Simulation summary

Task: estimate the r2SCAN meta-GGA result for ThNi2 (10-12) (P6/mmm, No. 191) (no spin).
Answer: surface energy per unit area 1.56 J/m^2

Task: estimate the r2SCAN meta-GGA result for Ti5Ni8Al3 (211) (Pm-3m, No. 221) (no spin).
Answer: surface energy per unit area 2.11 J/m^2

Q: What does r2SCAN meta-GGA give for Hf3PtC2 (20-21) (P6_3/mmc, No. 194)?
A: The surface energy per unit area is 2.07 J/m^2.

When SiO2 (amorphous, fused silica) is measured, the mean surface energy is 0.3 J/m² (approximate, solid-vapour).
Q: What does r2SCAN+rVV10 give for the (001) surface of SiO2 (silica) (P2, No. 3) (remark: may be polar)?
A: The surface energy per unit area is 1.51 J/m^2.

Task: estimate the r2SCAN meta-GGA result for the (11-21) surface of Zr3Co3GaSi2 (P-62m).
Answer: surface energy per unit area 2.00 J/m^2

Task: estimate the r2SCAN meta-GGA result for the (103) surface of ErFeC (P42/mmc).
Answer: surface energy per unit area 1.80 J/m^2

Task: estimate the r2SCAN meta-GGA result for NbV2Ga (201) (P4_2/mmc, No. 131).
Answer: surface energy per unit area 2.16 J/m^2

Q: What does r2SCAN meta-GGA give for the (11-20) surface of Zr3Os3AlSi2 (P-62m)?
A: The surface energy per unit area is 2.58 J/m^2.

Q: What does r2SCAN meta-GGA give for Mo2Si (321) (I4/mcm, No. 140)?
A: The surface energy per unit area is 2.68 J/m^2.

Q: What does r2SCAN meta-GGA give for K2Sr3Si8 (221) (P-43m, No. 215) (remark: perhaps lowered by a distortion)?
A: The surface energy per unit area is 0.40 J/m^2.

Task: estimate the r2SCAN meta-GGA result for chromium germanium carbide MAX phase (20-23).
Answer: surface energy per unit area 1.71 J/m^2

Q: What does r2SCAN meta-GGA give for Cs4BaI6 (12-32) (R-3c, No. 167)?
A: The surface energy per unit area is 0.14 J/m^2.

Task: estimate the r2SCAN meta-GGA result for MgB3N3Se (0001) (P-1, No. 2).
Answer: surface energy per unit area 0.03 J/m^2

Task: estimate the r2SCAN meta-GGA result for TiCrGe (20-21) (P-62m, No. 189).
Answer: surface energy per unit area 1.91 J/m^2

Q: What does r2SCAN+rVV10 give for SbAsSe3 (10-11) (P3_1, No. 144)?
A: The surface energy per unit area is 0.33 J/m^2.

Q: What does r2SCAN+rVV10 give for Bi2Sb2Se3 (10-17) (R-3m, No. 166)?
A: The surface energy per unit area is 0.56 J/m^2.

Task: estimate the r2SCAN+rVV10 result for the (110) surface of KNbMoO6 (P4bm) (remark: perhaps lowered by a distortion).
Answer: surface energy per unit area 0.79 J/m^2

Task: estimate the r2SCAN+rVV10 result for InSn3Sb (101) (Imma, No. 74).
Answer: surface energy per unit area 0.62 J/m^2

Q: What does r2SCAN meta-GGA give for the (111) surface of PtTcO4 (I41md)?
A: The surface energy per unit area is 1.51 J/m^2.

Q: What does r2SCAN+rVV10 give for Cd3Se2S (13-3) (Cc, No. 9)?
A: The surface energy per unit area is 0.51 J/m^2.

Q: What does r2SCAN+rVV10 give for the (120) surface of CO (Pnma)?
A: The surface energy per unit area is 0.06 J/m^2.

Task: estimate the r2SCAN meta-GGA result for Nb3Mn3ZnSi2 (20-21) (P-62m, No. 189).
Answer: surface energy per unit area 2.15 J/m^2

Task: estimate the r2SCAN meta-GGA result for Mn2Co4B3 (311) (Pmma, No. 51).
Answer: surface energy per unit area 2.46 J/m^2

Q: What does r2SCAN+rVV10 give for BiHg3SeS3Br (001) (Pm, No. 6)?
A: The surface energy per unit area is 0.13 J/m^2.

Q: What does r2SCAN meta-GGA give for HfWSi (210) (Pnma, No. 62)?
A: The surface energy per unit area is 2.35 J/m^2.

Q: What does r2SCAN meta-GGA give for the (10-14) surface of ScRhW3O12 (R-3)?
A: The surface energy per unit area is 0.71 J/m^2.

Q: What does r2SCAN meta-GGA give for KBe4P3 (100) (P-43m, No. 215)?
A: The surface energy per unit area is 0.54 J/m^2.

Task: estimate the DFT (PBEsol) result for CrRu4Ga3 (114) (I4/mmm, No. 139).
Answer: surface energy per unit area 2.20 J/m^2

Q: What does r2SCAN meta-GGA give for Ca9Nb7O24 (001) (P-1, No. 2)?
A: The surface energy per unit area is 1.13 J/m^2.

Task: estimate the r2SCAN meta-GGA result for alpha-Na2PtO3 (001) (C2/c, No. 15).
Answer: surface energy per unit area 1.14 J/m^2

Q: What does r2SCAN meta-GGA give for BiNbReO6 (011) (P2_1/c, No. 14)?
A: The surface energy per unit area is 1.04 J/m^2.

Task: estimate the r2SCAN meta-GGA result for ZrTi3Mn4Fe4 (102) (P-4m2, No. 115).
Answer: surface energy per unit area 2.30 J/m^2